r2SCAN run on a-InGaZnO4 cooled at a rate of 270 × 10¹² K/s, Ga atom (bonded to 4 O; 3.68 Å from the defect) at an O vacancy holding one H (charge +1; as H on metal; the missing O was bonded to 2 In and 1 Ga; nearest metals Ga at 1.5 Å, In at 2.2 Å, In at 2.7 Å, Ga at 3.5 Å and Ga at 3.6 Å) (remark: not checked against measurements; a learned potential made the glass; without the cell's charged background, about 0.2 eV higher per unit of positive charge; with the core hole its sign may differ) finished: initial-state Ga 1s binding-energy shift (relative to its element's mean in the defect-free film) = -0.07 eV, initial-state Ga 1s binding-energy shift (relative to the same atom without the defect) = -0.34 eV
r2SCAN run on amorphous In-Ga-Zn oxide (In:Ga:Zn = 1:2:1), Ga atom (bonded to 4 O; 2.49 Å from the defect) at interstitial H (charge +1; as a hydroxyl; nearest metals Zn at 2.3 Å, Ga at 2.5 Å, In at 2.7 Å, Zn at 2.8 Å and Ga at 3.0 Å) (remark: not checked against measurements; a learned potential made the glass; includes a lasting rearrangement of the glass; without the cell's charged background, about 0.2 eV higher per unit of positive charge; with the core hole its sign may differ) finished: initial-state Ga 1s binding-energy shift (relative to its element's mean in the defect-free film) = -0.01 eV, initial-state Ga 1s binding-energy shift (relative to the same atom without the defect) = -0.01 eV
r2SCAN run on amorphous In-Ga-Zn oxide (In:Ga:Zn = 1:3:2), Ga atom (with a share of the trapped electrons; neighbours O at 1.87, 1.89 and 1.94 Å; nearest metal Ga at 2.48 Å; 1.52 Å from the defect) at an O vacancy holding one H (charge -1; as H on metal; the missing O was bonded to 1 In and 2 Ga; nearest metals Ga at 1.5 Å, Ga at 1.7 Å, In at 2.7 Å, Zn at 3.1 Å and In at 3.5 Å) (remark: not checked against measurements; a learned potential made the glass; metals trap two of the electrons, and in HSE06 such forms are almost never as stable as charge +1; without the cell's charged background, about 0.2 eV higher per unit of positive charge; with the core hole its sign may differ) finished: initial-state Ga 1s binding-energy shift (relative to its element's mean in the defect-free film) = 0.01 eV, initial-state Ga 1s binding-energy shift (relative to the same atom without the defect) = -0.01 eV
r2SCAN run on amorphous In-Ga oxide (In:Ga = 1:1), Ga atom (bonded to 5 O; 2.70 Å from the defect) at interstitial H (charge -1; as a hydroxyl; nearest metals Ga at 2.4 Å, Ga at 2.5 Å, In at 2.7 Å, In at 2.7 Å and Ga at 2.7 Å) (remark: not checked against measurements; a learned potential made the glass; metals trap two of the electrons, and in HSE06 such forms are almost never as stable as charge +1; includes a lasting rearrangement of the glass; without the cell's charged background, about 0.2 eV higher per unit of positive charge; with the core hole its sign may differ) finished: initial-state Ga 1s binding-energy shift (relative to its element's mean in the defect-free film) = 0.20 eV, initial-state Ga 1s binding-energy shift (relative to the same atom without the defect) = 0.11 eV
r2SCAN run on amorphous indium-gallium oxide (2:1 In:Ga), Ga atom (bonded to 5 O; 3.61 Å from the defect) at interstitial H (charge +1; as a hydroxyl; nearest metals Ga at 2.4 Å, In at 2.4 Å, Ga at 2.6 Å, Ga at 2.6 Å and In at 2.8 Å) (remark: not checked against measurements; a learned potential made the glass; includes a lasting rearrangement of the glass; without the cell's charged background, about 0.2 eV higher per unit of positive charge; with the core hole its sign may differ) finished: initial-state Ga 1s binding-energy shift (relative to its element's mean in the defect-free film) = -0.03 eV, initial-state Ga 1s binding-energy shift (relative to the same atom without the defect) = 0.18 eV
r2SCAN run on amorphous gallium-zinc oxide (1:1 Ga:Zn), Ga atom (with a share of the trapped electrons; neighbours O at 1.88, 1.90 and 1.98 Å; nearest metal Zn at 2.33 Å; 4.4 Å from the defect) at interstitial H (charge -1; as a hydroxyl; nearest metals Zn at 2.3 Å, Ga at 2.3 Å, Ga at 2.5 Å, Ga at 3.2 Å and Zn at 3.3 Å) (remark: not checked against measurements; a learned potential made the glass; it may ionize in a larger cell; metals trap two of the electrons, and in HSE06 such forms are almost never as stable as charge +1; includes a lasting rearrangement of the glass; without the cell's charged background, about 0.2 eV higher per unit of positive charge; with the core hole its sign may differ) finished: initial-state Ga 1s binding-energy shift (relative to its element's mean in the defect-free film) = -0.43 eV, initial-state Ga 1s binding-energy shift (relative to the same atom without the defect) = -1.00 eV
r2SCAN run on amorphous gallium-zinc oxide (5:1 Ga:Zn), Ga atom (bonded to 4 O; 3.50 Å from the defect) at interstitial H (charge -1; as a hydroxyl; nearest metals Ga at 2.3 Å, Ga at 2.4 Å, Ga at 2.4 Å, Ga at 2.9 Å and Ga at 3.0 Å) (remark: not checked against measurements; a learned potential made the glass; metals trap two of the electrons, and in HSE06 such forms are almost never as stable as charge +1; without the cell's charged background, about 0.2 eV higher per unit of positive charge; with the core hole its sign may differ) finished: initial-state Ga 1s binding-energy shift (relative to its element's mean in the defect-free film) = -0.08 eV, initial-state Ga 1s binding-energy shift (relative to the same atom without the defect) = -0.02 eV
r2SCAN run on amorphous mixed oxide of indium, gallium and zinc in the atomic proportions 1:3:6, Ga atom (with a share of the trapped electrons; neighbours O at 1.86, 1.89 and 1.97 Å; nearest metal Ga at 2.58 Å; 1.31 Å from the defect) at an O vacancy (charge 0; the missing O was bonded to 2 Ga and 1 Zn; nearest metals Ga at 1.3 Å, Ga at 1.3 Å, Zn at 3.0 Å, Zn at 3.0 Å and Zn at 3.5 Å) (remark: not checked against measurements; a learned potential made the glass; includes a lasting rearrangement of the glass; with the core hole its sign may differ) finished: initial-state Ga 1s binding-energy shift (relative to its element's mean in the defect-free film) = -0.02 eV, initial-state Ga 1s binding-energy shift (relative to the same atom without the defect) = 0.02 eV